Compound  Space group  System  Method  Remark  Result
SnZnSeTe  P4/mmm  -  DFT-PBEsol  -  density of states within about 0.2 eV of the Fermi level 0.308 states/eV per atom; mean Fermi velocity 6.974 10⁵ m/s
FePtCo6  P4/mmm  -  BLYP  -  density of states within about 0.2 eV of the Fermi level 1.165 states/eV per atom; spin polarisation near the Fermi level -62.24 %; largest spin moment on one atom 2.546 μB
MnFeCoGa  F-43m  -  optB88-vdW  -  density of states within about 0.2 eV of the Fermi level 1.032 states/eV per atom; mean Fermi velocity 1.071 10⁵ m/s; spin polarisation near the Fermi level 90.18 %; largest spin moment on one atom 2.477 μB
CoPdGe  P3m1  -  DFT (LDA)  -  density of states within about 0.2 eV of the Fermi level 0.944 states/eV per atom; mean Fermi velocity 2.696 10⁵ m/s; spin polarisation near the Fermi level -27.47 %; largest spin moment on one atom 0.815 μB
InB4P5  R3m  -  rev-vdW-DF2  doubtful  density of states within about 0.2 eV of the Fermi level 0.196 states/eV per atom
Ga4Sn3Si  I-42m  -  RPBE  doubtful  density of states within about 0.2 eV of the Fermi level 0.422 states/eV per atom
osbornite (TiN)  -  -3% [001] uniaxial strain  DFT-PBE  -  density of states within about 0.2 eV of the Fermi level 0.419 states/eV per atom; mean Fermi velocity 7.064 10⁵ m/s; energy relative to the unstrained cell 17.40 meV/atom; uniaxial stress, positive in tension -19.57 GPa
vacancy-ordered double perovskite Rb2WCl6  -  (111) plane strained biaxially by -1%  optB86b-vdW  -  density of states within about 0.2 eV of the Fermi level 1.142 states/eV per atom
TaTiCSi  R3m  -  DFT-PBE  -  density of states within about 0.2 eV of the Fermi level 0.614 states/eV per atom
PbSiCSn  R3m  at 1.5 GPa  rev-vdW-DF2  -  density of states within about 0.2 eV of the Fermi level 0.292 states/eV per atom
LiAgIn2  F-43m  -  DFT (LDA)  -  density of states within about 0.2 eV of the Fermi level 0.273 states/eV per atom; mean Fermi velocity 11.01 10⁵ m/s
Ti2PtPdSi4  Pm  (100) plane strained biaxially by -2.4%  revPBE  -  density of states within about 0.2 eV of the Fermi level 0.461 states/eV per atom
WTiS2Se2  P3m1  -  r²SCAN+rVV10  -  density of states within about 0.2 eV of the Fermi level 0.294 states/eV per atom
ScN  Fm-3m  -  DFT (LDA)  -  density of states within about 0.2 eV of the Fermi level 0.034 states/eV per atom; shear modulus (Hill average) 178.0 GPa; Young's modulus (Hill average) 424.5 GPa; elastic constant C11 469.5 GPa; elastic constant C12 110.1 GPa; elastic constant C44 176.9 GPa
KLaTiNbO6  F-43m  +1.6% [111] uniaxial strain  DFT-PBEsol  -  density of states within about 0.2 eV of the Fermi level 0.213 states/eV per atom; energy relative to the unstrained cell 1.293 meV/atom; uniaxial stress, positive in tension 2.359 GPa
Na3In  I4/mmm  at 4 GPa  WC  -  density of states within about 0.2 eV of the Fermi level 0.480 states/eV per atom; mean Fermi velocity 6.191 10⁵ m/s